DFT-PBEsol run on KHgH2S2 in #115, at 8 gigapascals finished: density of states within about 0.2 eV of the Fermi level = 0.235 states/eV per atom
DFT-r2SCAN run on NiHfO3 in #148 finished: largest spin moment on one atom = 1.681 μB
MACE-MPA-0 (machine-learned potential) run on Ga3Al2Sb3As2 in #160 finished: volume = 27.2 Å³/atom
LAK run on Mo4Re in #12, +1% (001) biaxial strain finished: calculated band gap = 0.00 eV